Simulation summary

formula & symmetry & method & result \\
\hline
VOBr & Pmmn, orthorhombic & r2SCAN+U+rVV10 & V 3d electron count per atom (filled states) 3.2; occupied V 3d band center relative to the valence band maximum -2.17 eV; O 2p electron count per atom (filled states) 5.0; occupied O 2p band center relative to the valence band maximum -4.42 eV; Br 4p electron count per atom (filled states) 5.4; occupied Br 4p band center relative to the valence band maximum -2.68 eV \\
RhAuSb$_{6}$ & C2/m, monoclinic & r2SCAN+rVV10 & Rh 4d electron count per atom (filled states) 8.4; centroid of the occupied Rh 4d PDOS (E$_{F}$ = 0) -3.28 eV; Au 5d electron count per atom (filled states) 9.5; centroid of the occupied Au 5d PDOS (E$_{F}$ = 0) -5.68 eV; Sb 5s electron count per atom (filled states) 1.7; centroid of the occupied Sb 5s PDOS (E$_{F}$ = 0) -9.76 eV \\